crystal & symmetry & system & method & remark & result \\
\hline
beta-indium monoselenide & - & P-on-Se substitution, substituted fraction x = 1/16 & PBE+D3(BJ) & doubtful: the moment doesn't fit the electron count, so bands are partly filled on this k-mesh & net spin moment of the cell 0.556 μB; largest spin moment on one atom 0.057 μB \\
Ca1 H4 Mg1 & P2₁/m, monoclinic & neutral H-site vacancy (site 3 of 4), 24-atom simulation cell & PBE & - & net spin moment of the cell 1 μB; largest spin moment on one atom 0.056 μB \\
delafossite LaCuO₂ & R-3m, rhombohedral & Mg-on-Cu substitution, substituted fraction x = 1/8 & PBEsol & - & net spin moment of the cell 1 μB; largest spin moment on one atom 0.051 μB \\
Cd1 Mg1 O6 Zn4 & P3m1, trigonal & N-on-O substitution (site 3 of 6), substituted fraction x = 1/18 & LDA & doubtful & net spin moment of the cell 0.217 μB; largest spin moment on one atom 0.059 μB \\
ScInAl2O6 & R3 & neutral In vacancy, 40-atom cell & LDA & - & net spin moment of the cell 3 μB; largest spin moment on one atom 0.462 μB \\
ordered Mo₀.₂₅W₀.₇₅S₂ & Imm2, orthorhombic & neutral W-site vacancy (site 1 of 2), 24-atom simulation cell & vdW-DF-cx & doubtful: the moment doesn't fit the electron count, so bands are partly filled on this k-mesh & net spin moment of the cell 1.719 μB; largest spin moment on one atom 0.292 μB \\
ilmenite-type lithium metaarsenate & - & Sn-on-As substitution, substituted fraction x = 1/8 & RPBE+D3 & - & net spin moment of the cell 1 μB; largest spin moment on one atom 0.057 μB \\
ordered Si₀.₅Ge₂.₅N₄ & Pm, monoclinic & neutral N-site vacancy (site 7 of 8), 28-atom simulation cell & PBEsol & doubtful & net spin moment of the cell 0.368 μB; largest spin moment on one atom 0.049 μB \\
ordered In₀.₅Ga₀.₅Se & P-6m2, hexagonal & Pb-on-In substitution, substituted fraction x = 1/8 & revPBE & doubtful: the moment doesn't fit the electron count, so bands are partly filled on this k-mesh & net spin moment of the cell 0.650 μB; largest spin moment on one atom 0.107 μB \\
full-Heusler VCo₂Sn & - & Ta-on-vanadium substitution, substituted fraction x = 1/8 & PW91 & - & net spin moment of the cell 23.99 μB; largest spin moment on one atom 1.117 μB \\
Pt1 S1 Se1 & P3m1, trigonal & Al-on-Pt substitution (next to 6 Se), substituted fraction x = 1/8 & LDA & doubtful & net spin moment of the cell 0.000 μB; largest spin moment on one atom 0.000 μB \\
Ga1 N3 Sc2 & P3m1, trigonal & neutral Sc-site vacancy (site 3 of 4), 36-atom simulation cell & r²SCAN+rVV10 & - & net spin moment of the cell 3 μB; largest spin moment on one atom 0.624 μB \\
LaYNb2O8 & C2 & neutral Nb vacancy (site 2 of 2), 24-atom cell & r2SCAN & - & net spin moment of the cell 5 μB; largest spin moment on one atom 1.286 μB \\
Al1 Se4 V1 & I-4, tetragonal & Mo-on-vanadium substitution, substituted fraction x = 1/5 & PBE & doubtful: the moment doesn't fit the electron count, so bands are partly filled on this k-mesh & net spin moment of the cell 0.739 μB; largest spin moment on one atom 0.411 μB \\
ordered Ge₀.₂₅Si₀.₇₅ & P-6m2, hexagonal & P-on-Si substitution (site 3 of 3), P doping level: 16.7% & HSE06 & doubtful & net spin moment of the cell 0.040 μB; largest spin moment on one atom 0.010 μB \\
gamma-Ba₄Ta₂O₉ & P6₃/m, hexagonal & neutral Ba-site vacancy (site 3 of 3), 30-atom simulation cell & SCAN & - & net spin moment of the cell 2 μB; largest spin moment on one atom 0.162 μB \\
Co23B6 & Fm-3m & neutral B vacancy, 29-atom cell & PBE & doubtful & net spin moment of the cell 31.65 μB \\
ordered AlP₀.₈As₀.₂ & R3m, rhombohedral & neutral Al-site vacancy (site 3 of 5), 30-atom simulation cell & r²SCAN+D3(BJ) & doubtful: the moment doesn't fit the electron count, so bands are partly filled on this k-mesh & net spin moment of the cell 2.565 μB; largest spin moment on one atom 0.253 μB \\
Al3 B2 Ga1 N6 & Cm, monoclinic & neutral N-site vacancy (site 6 of 6), 36-atom simulation cell & LAK & - & net spin moment of the cell 1 μB; largest spin moment on one atom 0.295 μB \\
ordered Bi₂S₀.₅Se₂.₅ & - & Sn-on-Bi substitution (site 2 of 4) in a sheet, substituted fraction x = 1/8 & PBEsol & doubtful: the moment doesn't fit the electron count, so bands are partly filled on this k-mesh & net spin moment of the cell 0.772 μB; largest spin moment on one atom 0.156 μB \\
cadmium metastannate & R32, rhombohedral & Bi-on-Sn substitution, substituted fraction x = 1/6 & r2SCAN & doubtful & net spin moment of the cell 0.125 μB; largest spin moment on one atom 0.021 μB \\
K1 O3 Pd2 & R-3m, rhombohedral & neutral K-site vacancy, 24-atom simulation cell & r2SCAN & doubtful & net spin moment of the cell 0.484 μB; largest spin moment on one atom 0.108 μB \\
C & R-3m & neutral C interstitial, 36-atom cell & rev-vdW-DF2 & doubtful: the moment doesn't fit the electron count, so bands are partly filled on this k-mesh & net spin moment of the cell 1.456 μB; largest spin moment on one atom 0.507 μB \\
Sn4S7Se & R3m & As substituting for S (site 2 of 3), 7.14% As & WC & doubtful & net spin moment of the cell 0.321 μB; largest spin moment on one atom 0.144 μB \\